Computed values

| formula | system | functional | remark | BE(O 1s) relative to E_vac of the surface prior to adsorption (single-line experimental calibration) [eV] | O 1s binding energy shift relative to the substrate peak [eV] |
|---|---|---|---|---|---|
| hydroxylated α-cristobalite SiO2(101) (single silanols, 4.9 OH/nm²) | surface O atom (bonded to Si, and to Al of the adsorbate; 0.3 Å below the adsorbate-free surface's top heavy atom) beside the adsorbed product of the step O-AlMe(OiPr)* + O3 → O-Al(OiPr)(OOOMe)* (earlier: AlMe2(OiPr) monomer binds at O-H and loses Me as CH4), adsorbate coverage of 0.61 per nm² | PBEsol ΔSCF on r2SCAN+rVV10 geometries | its lab check passed, but had no case like this; the product may have lower forms | 537.16 | -0.79 |